{"formula": "tungsten disilicide", "sg": "I4/mmm", "case": "W-site vacancy (V_W)", "xc": "r²SCAN", "remark": "not checked against measurements; uses lower magnetic states in which it wasn't relaxed", "migration volume (along c) [Å³]": 9.7, "Vineyard attempt frequency (along c) [THz]": 820, "magnitude of the saddle's imaginary frequency (along c) [THz]": 2.4}